Simulation summary

Crystal & System & Theory & Remark & Ē_f per adsorbate (θ = 6.7 nm⁻², zero of energy: HF(g), SiH$_{4}$(g), H$_{2}$(g)) [eV] \\
\hline
SiF adlayer on the Mo(111) surface & in-plane cell area 1.2 nm² & rev-vdW-DF2 & lies above a mixture of thinner and denser layers in rev-vdW-DF2 & -2.80 \\